DFT results

crystal	space group	case	method	remark	result
product complex (PC) for the ligand exchange ZrF4(g) + GeH4(g) → ZrHF3(g) + GeH3F(g)	-	singlet state	ωB97X-D3(BJ)	-	Zr-F distance (bond that the reaction breaks) 2.30 Å; Zr-F Mayer bond order (bond that the reaction breaks) 0.22; Ge-H distance (bond that the reaction breaks) 4.01 Å; Ge-H Mayer bond order (bond that the reaction breaks) 0.00; Zr-H distance (bond that the reaction forms) 1.85 Å; Zr-H Mayer bond order (bond that the reaction forms) 0.97
P substituted at the Hf position in non-crystalline Hf41Si11N48	-	average over sites	PBEsol on r2SCAN geometries	not checked against measurements; a learned potential made the glass; other atoms move most in some hops; sites were chosen for an easy hop of the host's atom	barrier to hop into a neighbouring Hf vacancy 1.31 eV
ferroelectric orthorhombic HfO2	-	titanium–scandium defect pair (TiHf–ScHf), charge 0, spin 1/2, about C1 symmetry, nucleus: Hf with 7 O at 2.02 to 2.30 Å, 2.3 Å from the atom with the most spin	PBEsol on HSE06 geometries	a lower, rearranged state exists; the electron may be partly the host's own	net spin on the atom (in its Voronoi cell) -0.008 electrons
diffusion of B along the Rh(111)–β-Si3N4(0001) coincidence boundary	-	commensurate 25:3 interface supercell, rotated 30°, Si3N4 strained 2%/2%	DFT-r2SCAN	this method missed its lab check; an idealized interface	segregation energy from its most stable site in bulk Rh (negative if bound) -0.88 eV
unpassivated Si(100) with a p(2×2) buckled-dimer reconstruction	-	reaction AlEt3 → AlEt2* + Et* (dissociative adsorption), simulation cell of area 1.18 nm²	RPBE//r2SCAN+rVV10	not checked against measurements	adsorption energy before reaction (negative if bound) -0.12 eV; reaction energy (from the separated reactants to the product) -1.65 eV; reaction energy (from the separated reactants to the product, at the best site found) -1.71 eV
the reaction RhCl(CO)2* → Rh(CO)2* + Cl* on Si-terminated MnP-type RhSi(011) (axes b < a < c) precovered with 3.8 N(CH3)2 per nm²	-	1.58 nm² cell	optB88-vdW//rev-vdW-DF2	the same calculation in rev-vdW-DF2 missed its lab check on clean surfaces' barriers; the saddle has no imaginary mode on a rigid slab	activation barrier from the adsorbed reactant 0.27 eV; energy of the transition state relative to the gas-phase reactant -3.08 eV; energy of the transition state less that on the clean surface, both relative to the gas 0.29 eV
CdTe	-	interstitial gold atom (Au_{i})	HSE06 + a hydrogenic model with r2SCAN's band mass	a lower state may be missing; spin-orbit coupling matters here, and is left out; less sure for a partly filled d or f shell; this method missed its lab check	transition level above valence band (+1/0) 1.56 eV; transition level below conduction band (+1/0) 0.01 eV
pristine InP(110)	-	surface In atom (bonded to 3 P, and to N of the adsorbate; 0.1 Å below the adsorbate-free surface's top heavy atom) beside the adsorbed product of the step NH3 → NH2* + H* (NH3 dissociates at a bond to H), 0.68 nm⁻² coverage	r2SCAN ΔSCF on r2SCAN+rVV10 geometries	its lab check passed, but had no case like this; the product may have lower forms	core-level In 3d5/2 binding-energy shift (relative to the substrate's own line) -0.35 eV; initial-state part of the In 3d5/2 shift (relative to the substrate's own line) -0.70 eV; final-state (screening) part of the In 3d5/2 shift (relative to the substrate's own line) 0.35 eV
charge-compensated Zn-doped tetragonal Hf0.5Zr0.5O2 (P42/nmc) with Zn on 3.12% of cation sites and vacancies on 1.56% of O sites	-	epitaxially strained to the (111) plane of the polar phase at 0% biaxial strain, in its own lowest-energy orientation, single Zr16Hf15ZnO63 SQS	r2SCAN+rVV10	this method missed its lab check	energy relative to the polar Pca21 film 34.3 meV per formula unit
reaction Al(CH3CH(CH2)CH3)2(acac)* → Al(CH3CH(CH2)CH3)2* + acac* on Al/Cu-terminated η2-CuAl(001) (axes b < c < a)	-	acac: acetylacetonate	RPBE//rev-vdW-DF2	this method puts whole depositions too far uphill	reaction energy (each species adsorbed separately) 0.41 eV
amorphous InGaZnO4 quenched at 3 K/ps	-	O atom (bonded to 3 In and 1 Zn at 2.06 to 2.55 Å), quenched sample no. 6, free of defects	HSE06 on r2SCAN geometries	such values missed their lab check; a learned potential made the glass	quadrupole coupling C_Q of ¹⁷O 1.91 MHz
otherwise bare IrO2(110) surface with adsorbed acetylacetone enol	-	associative (non-dissociative) adsorption at 0.83 nm⁻²	vdW-DF2	the same calculation in r2SCAN+rVV10 missed its lab check; the thin slab distorts; at best metastable, as a reacted form is lower in r2SCAN+rVV10	adsorption energy (negative if bound) -2.20 eV
amorphous In-Ga-Zn oxide (In:Ga:Zn = 3:2:1)	-	O atom (bonded to 2 In and 2 Ga; 3.94 Å from the defect) at an O vacancy (charge +2; the missing O was bonded to 1 In and 2 Ga; nearest metals In at 1.9 Å, Ga at 2.2 Å, Ga at 2.7 Å, Ga at 3.4 Å and Ga at 3.5 Å)	DFT-r2SCAN	such values missed their lab check; a learned potential made the glass; includes a lasting rearrangement of the glass	quadrupole coupling C_Q of ¹⁷O 3.23 MHz; field-gradient asymmetry η 0.58
a-InGaZnO (In:Ga:Zn = 1:1:2)	-	Ga atom (bonded to 4 O; 3.38 Å from the defect) at an O vacancy holding one H (charge -1; as H on metal; the missing O was bonded to 2 Ga and 1 Zn; nearest metals Ga at 1.5 Å, Ga at 1.7 Å, Zn at 2.1 Å, Zn at 3.2 Å and Zn at 3.4 Å)	LAK on r2SCAN geometries	such values missed their lab check; a learned potential made the glass; metals trap two of the electrons, and in HSE06 such forms are almost never as stable as charge +1	quadrupole coupling C_Q of ⁷¹Ga 7.2 MHz
cubic In2O3	-	technetium incorporated on the indium sublattice (TcIn), at the In site with 6 O neighbors (average distance 2.19 Å), spin moment 1 μB in the +3 charge state and 2 μB in the +2 charge state	DD-r2SCAN	the host also self-traps holes; from an extrapolated curve; such barriers missed their lab check, and real ones can be far lower	classical capture barrier from the configuration-coordinate curves (hole capture at charge +2) 0.00 eV
a-InGaZnO (In:Ga:Zn = 5:1:6)	-	O atom (bonded to 3 In and 1 Zn; 3.75 Å from the defect) at interstitial H (charge +1; as a hydroxyl; nearest metals In at 2.6 Å, In at 2.7 Å, In at 2.7 Å, Zn at 2.9 Å and Ga at 2.9 Å)	DFT-r2SCAN	not checked against measurements; a learned potential made the glass; includes a lasting rearrangement of the glass; without the cell's charged background, about 0.2 eV higher per unit of positive charge; with the core hole its sign may differ	initial-state O 1s binding-energy shift (relative to its element's mean in the defect-free film) -0.18 eV; initial-state O 1s binding-energy shift (relative to the same atom without the defect) 0.14 eV
α-cristobalite SiO2(101) with 4.9 single silanols per nm²	-	band of the Si-O stretch of OH bonded to Si (mixed with the motion of the slab's own bonds; bend of OH bonded to Si; the higher in wavenumber of 2 such; 6 modes per cell) at the reacting site after the step Hf-O-H* + ZrCl4 → Hf-O-ZrCl3* + HCl (earlier: HfCl4 binds at O-H and loses Cl as HCl, then H2O replaces the grafted group's Cl with OH, releasing HCl (three times)), 1.6 nm² cell	DFT-PBEsol	not checked against measurements; the product may have lower forms	infrared intensity (per cell, field normal to the surface) 98 km/mol
single Ag adatom, θ-TaN(0001) with full NH coverage in place of the next N	-	-	rev-vdW-DF2	the same calculation in r2SCAN+rVV10 missed its lab check on metal adatoms; an idealized termination	adsorption energy from the free atom (negative if bound) -0.529 eV
alpha-Al2O3	R-3c	interstitial Pt, net spin 0 μB at charge 0 and 1 μB at charge -1, in a metastable form at charge 0	DFT-r2SCAN	one charge is never the lowest (negative U); one vibration describes it poorly; from an extrapolated curve; such barriers missed their lab check, and real ones can be far lower	classical capture barrier from the configuration-coordinate curves (electron capture at charge 0) 0.06 eV; Marcus capture barrier (electron capture at charge 0) 0.00 eV; Marcus capture barrier (hole capture at charge -1) 1.76 eV
H-covered Si0.5Ge0.5(100) surface (2×1, 1 H on each dimer atom)	-	etch step (*Si)2(*SiH)Ge(OH) + H2O(g) + H2O(g) → (*Si)2Ge(OH)2 + *SiH2 + H2O(g) (H2O breaking the Ge-Si dimer bond, with a second H2O as the proton's relay), Ge site with initial bond lengths Ge-O 1.81 Å and Ge-Si 2.40, 2.41, 2.46 Å, breaking the 2.46 Å bond, 1.22 nm² cell	HSE06-D3(BJ)//r2SCAN+rVV10	its k-points omit Γ, so the gap may be too wide; one random arrangement of the alloy	calculated gap of the thin slab with its surface states (before the step) 2.05 eV; highest occupied level of the slab (before the step, relative to vacuum) -5.34 eV; lowest unoccupied level of the slab (before the step, relative to vacuum) -3.29 eV; calculated gap of the thin slab with its surface states (after the step, with any gaseous product gone) 2.09 eV; highest occupied level of the slab (after the step, with any gaseous product gone, relative to vacuum) -5.14 eV; lowest unoccupied level of the slab (after the step, with any gaseous product gone, relative to vacuum) -3.05 eV
cubic Ge	Fd-3m, no. 227	interstitial C at the 90° Shockley partial, Burgers vector 1/6⟨112⟩, line along ⟨110⟩, glide plane (111), core structure: glide set, with the double-period reconstruction, one defect per 16.1 Å of line	DFT-r2SCAN	this method missed its lab check in Si; the core shifts or is rebuilt, so it depends on the defects' spacing	binding energy to the dislocation (positive if they attract, charge 0) 2.05 eV
rhombohedral Bi2Se3	R-3m, no. 166	fluorine incorporated on the selenium sublattice (FSe), Wyckoff 6c, CN = 3 (Bi), d_avg = 2.85 Å	r2SCAN+rVV10	-	Bader charge of the F atom (defect charge +1) -0.79 e
the gas-phase protolysis Sc(CH3O)2Br + CH3OH → Sc(CH3O)3 + HBr	-	-	ωB97X-D3(BJ)	-	Sc-Br distance (reacting bond in the first reactant) 2.49 Å; Sc-Br Mayer bond order (reacting bond in the first reactant) 0.92; Hirshfeld charge on the Sc in the first reactant 0.76 e; H-O distance (reacting bond in the second reactant) 0.96 Å; H-O Mayer bond order (reacting bond in the second reactant) 0.98
Ti adatom on monolayer MoS2, biaxial tensile strain ε = 1.5%, single-adatom limit	-	-	rev-vdW-DF2	the same calculation in r2SCAN+rVV10 missed its lab check on metal adatoms; the adatom is metastable, as it's lower once it enters or rearranges the surface; functionals disagree on its spin	adsorption energy from the free atom (negative if bound) -2.996 eV